DFT results

crystal, space group, case, functional, remark, result
IrRh, Pmmn, -, MS0, -, density of states N(E) averaged over approximately EF ± 0.2 eV 1.011 states/eV per atom
LaCuO3, P21/c, "neutral Cu vacancy, 40-atom cell", PBEsol+D3, -, net spin magnetisation per cell 3 Bohr magnetons; maximum atom-resolved spin moment 0.730 Bohr magnetons
Ba2In2O5, C2/c, "neutral Ba vacancy (site 2 of 2), 36-atom cell", r2SCAN+D3(BJ), "doubtful: the moment doesn't fit the electron count, so bands are partly filled on this k-mesh", net spin magnetisation per cell 1.875 Bohr magnetons; maximum atom-resolved spin moment 0.854 Bohr magnetons
FeCo4Ni3B4, Amm2, "Mn substituting for Co (next to 4 B, 2 Co and 9 Ni), 1 in 12", r2SCAN+rVV10, doubtful: it includes the strain energy of another functional's geometry, substitution energy -0.44 eV